DFT results

crystal; symmetry; system; method; density of states within about 0.4 eV of the Fermi energy [states/eV per atom]
Cu6Ba2P3; P-62m; La-on-Ba substitution, on 1 of 6 sublattice sites; GGA-PBEsol; 0.270
Al3Ti; I4/mmm; Bi-on-Ti substitution (site 2 of 2), 12.5% Bi doping; GGA-PBEsol; 0.393
NbW2MoTe8; P3m1; -; DFT-LDA; 0.290
Ga5AuLa; P4/mmm; neutral La on the Ga site (12-fold site), 28 atoms per supercell; HSE; 0.311